DFT results

## trigonal CrMnAlC (P-3m1, no. 164)
DFT (r2SCAN) results
enthalpy of formation: -0.15 eV/atom

## tetragonal Sr2Pt4Zn3Al (P-4m2, no. 115)
DFT (r2SCAN) results
enthalpy of formation: -0.83 eV/atom

## Cu3MoS4 (P-43m)
DFT (r2SCAN) results
enthalpy of formation: -0.45 eV/atom

## hexagonal SrFe12O19 (P6_3/mmc, no. 194)
r²SCAN+U results
enthalpy of formation: -1.80 eV/atom

## KCuPuSe3 (Cmcm)
r²SCAN+rVV10 results
enthalpy of formation: -1.35 eV/atom

## tetragonal La2Au4GaSi3 (P-4m2, no. 115)
DFT (r2SCAN) results
enthalpy of formation: -0.71 eV/atom

## tetragonal Pd12PtAg3 (P4/mmm, no. 123)
DFT (r2SCAN) results
enthalpy of formation: -0.02 eV/atom

## cubic Fe12CoGe3 (Pm-3m, no. 221)
DFT (r2SCAN) results
enthalpy of formation: -0.03 eV/atom

## monoclinic Np2PuScP4 (P2/m, no. 10)
DFT (r2SCAN) results
enthalpy of formation: -1.54 eV/atom

## rhombohedral K4PbPu3O12 (R-3, no. 148)
r²SCAN+U results
enthalpy of formation: -2.39 eV/atom

## rhombohedral TlSnCl3 (R-3, no. 148)
r²SCAN+rVV10 results
enthalpy of formation: -1.20 eV/atom

## tetragonal Rb3Ca2H7 (I4/mmm, no. 139)
DFT (r2SCAN) results
enthalpy of formation: -0.46 eV/atom